First-principles data

B2GP-PLYP-D3(BJ)//ωB97X-D3(BJ) predicts that the gas-phase dissociative electron attachment e⁻ + GeHMe2 → GeMe2⁻ + H (remark: not checked against measurements) has a thermodynamic energy threshold E_thr at 0 K of 1.76 eV.

B2GP-PLYP-D3(BJ)//ωB97X-D3(BJ) gives the gas-phase ion-pair formation e⁻ + PhPO3H2 → C6H6O3P⁺ (SMILES [O]P(=O)(O)c1ccccc1) + H⁻ + e⁻ (parent molecule: phenylphosphonic acid) (remark: not checked against measurements; a ground state's spin is unsure) a thermodynamic energy threshold E_thr at 0 K of 13.84 eV.